Computed values

amorphous InGaZnO4 with a low mass density of 5.24 g cm⁻³, Zn atom (bonded to 4 O; 3.28 Å from the defect) at an O vacancy (charge +2; the missing O was bonded to 3 In and 1 Zn; nearest metals In at 2.4 Å, In at 2.6 Å, Zn at 2.8 Å, In at 3.2 Å and Zn at 3.3 Å) by LAK on r2SCAN geometries (remark: such values missed their lab check; a learned potential made the glass; includes a lasting rearrangement of the glass) -> electric quadrupole interaction constant C_Q(⁶⁷Zn) -20.7 MHz